Calculated properties

At the ωB97M(2)//PBE0-D3(BJ) level, the gas-phase reaction HfCl3(OH) → HfCl2(OH) + Cl (remark: not checked against measurements) shows a bond dissociation enthalpy (BDE) at 298 K of 505.7 kJ/mol.